Simulation summary

| Formula | Symmetry | System | Functional | Remark | Effective diffusion activation energy, interstitial Si, c direction, 300 °C, including formation and migration contributions [eV] |
|---|---|---|---|---|---|
| iridium monosilicide | Pnma | 0.2 at% Si above stoichiometry | RPBE + dilute-defect thermodynamics | the same calculation in r2SCAN missed its lab check on diffusion in compounds; the perfect crystal would probably distort at 0 K; the crystal distorts easily, so it may depend on the cell; may not be converged with the cell's size | 1.85 |